Computed values

tetragonal (P42/nmc) HfO2 with Ca on 6.25% of the cation sites and Nb on 12.5% of the cation sites, stress-free, one quasi-random Hf26Nb4Ca2O64 cell by r2SCAN+rVV10 (remark: the tetragonal cell is distorted, and is tetragonal only on average; the cell is held, and may deform if free) -> average Born effective charge of Nb 6.19 e, average Born effective charge of Hf 5.29 e, average Born effective charge of Ca 2.54 e, average Born effective charge of O -2.61 e